Calculated properties

## Br-adsorbed Si(111) (θ = 10.4 Br/nm², clean starting surface: 2×2 with adatoms and rest atoms), reaction 1/2 Br2(g) → Br(surface), surface area of 1.53 nm² per cell
rev-vdW-DF2//r²SCAN+rVV10 results
remark: r2SCAN+rVV10 missed its lab check on metals; a rebuilt layer, which a real surface needn't reach
mean reaction energy (from zero up to this coverage): -1.86 eV
mean reaction energy (from 7.8 per nm² up to this coverage): -1.07 eV

## rutile TiO2, Mn-on-Ti substitution, charge -2, spin 5/2, about D2h symmetry, nucleus: O with 2 Ti at 1.86 to 1.87 Å and 1 Mn at 2.07 Å, 2.07 Å from the atom with the most spin, mean of 2 alike
HSE results
net p spin on the atom (in its PAW sphere): -0.010 electrons

## (001)-oriented monoclinic HfO2 between (001)-oriented Ti3AlC electrodes, added O atom (bonded to 1 Al at 1.86 Å and 2 Hf at 2.02 to 2.20 Å; 1.9 Å into the monoclinic HfO2(001) from the electrode's outer plane) at interstitial O (1.9 Å into the monoclinic HfO2(001) from the electrode's outer plane) in a stack
PBEsol ΔSCF on r²SCAN geometries results
remark: atoms' shifts narrowly missed their lab check; one small model of the interface; the stack's own moments are left out; the shift's zero is unsure by a few tenths of an eV
core-level O 1s binding-energy shift (relative to the mean line 3 to 5.5 Å from the metal in the monoclinic HfO2(001) without the defect): -0.80 eV
initial-state part of the O 1s shift (relative to the mean line 3 to 5.5 Å from the metal in the monoclinic HfO2(001) without the defect): -0.51 eV
final-state (screening) part of the O 1s shift (relative to the mean line 3 to 5.5 Å from the metal in the monoclinic HfO2(001) without the defect): -0.29 eV

## aqueous [RuBr2(H2O)4]⁺, octahedral, doublet
ωB97M-V/SMD//B3LYP-D4 with no outer waters results
lowest Wiberg bond order from Ru to Br: 0.69
highest Wiberg bond order from Ru to Br: 0.70
lowest Wiberg bond order from Ru to water: 0.29
highest Wiberg bond order from Ru to water: 0.33

## Si dangling bond back-bonded to three Si atoms near the SiO2/Si(001) interface (model 3), 0.8 Å into the Si from interface 2, total charge 0, reaction: Si• + NH3 → Si-NH2 + H
r²SCAN + transition-state theory with a kT/h prefactor results
remark: one path at one site in one model; the bonds that change differ from those named; the released atom ends up bonded, not free; the products have a lower arrangement; not checked against measurements
log10 of the zero-point-corrected reverse rate per second (at 125 °C): 4.5
log10 of the zero-point-corrected reverse rate per second (at 400 °C): 8.2

## reaction Ir(C2H4)2(Cp)* + O* → Ir(cyclo[CCHCHCHCH])(C2H4)2* + OH* on Ir(100)
r²SCAN+rVV10//rev-vdW-DF2 results
remark: the same calculation in rev-vdW-DF2 missed its lab check; a lower minimum lies just before the saddle; DFT didn't follow the whole path
activation barrier from the separately adsorbed reactants: 0.20 eV

## GaN [P63mc], Li on Ga's site at the threading mixed (a+c) dislocation, Burgers vector 1/3⟨11-23⟩, line along [0001], glide plane (1-100), lowest core structure found, one defect per 10.4 Å of line
r²SCAN results
distance from Li to its nearest atom (in the bulk, charge -2): 2.04 Å
Löwdin charge of Li (in the bulk, charge -2): 0.78 e

## TaSi2 [P6222], Bi on Ta's site
optB86b-vdW on r²SCAN geometries results
remark: not checked against measurements
solution energy (against bulk Bi and bulk Ta): 6.34 eV

## 8-formula-unit CaTiO3 perovskite supercell with 2 Sr substituted for Ca and 2 Zr for Ti, unstressed Cc phase, one quasi-random configuration, a ≤ b ≤ c in the pseudocubic frame
GGA-PBEsol results
remark: not checked against measurements
lattice constant a: 3.862 Å
lattice constant b: 3.862 Å
lattice constant c: 3.946 Å
volume per formula unit: 58.85 Å³

## polar o-phase of ZrO2 (Pca2₁), coherent (nucleation-free) switching with polar-spacer role reversal, (011) film, -2% biaxial strain
r²SCAN+rVV10 results
volume per cation site (at the transition state): 33.36 Å³
computed band gap (at the transition state): 4.61 eV

## zinc blende GaAs, Pt hopping between interstitial positions, path: the lowest for long-range travel, charge 0
HSE results
remark: the same calculation in r2SCAN missed its lab check
lowest principal value of the saddle's elastic dipole less the ground state's orientation average (positive if it expands the crystal): -2.9 eV
middle principal value of the saddle's elastic dipole less the ground state's orientation average (positive if it expands the crystal): -0.3 eV
highest principal value of the saddle's elastic dipole less the ground state's orientation average (positive if it expands the crystal): 0.9 eV

## a-SiO2 surface at a coverage of 4.1 OH/nm², band of the Si-N stretch of N bonded to two C and Si (mixed with the skeletal bend at Si bonded to two C, N and O; skeletal bend at N bonded to two C and Si; one mode per cell) at the reacting site after the step O-H* + SiMe3(NC4H8) → O-SiMe2(NC4H8)* + CH4, in-plane cell area of 1.5 nm²
rev-vdW-DF2 results
remark: one small patch, and a learned potential made the glass; the product may have lower forms
mean length of the stretching bonds: 1.783 Å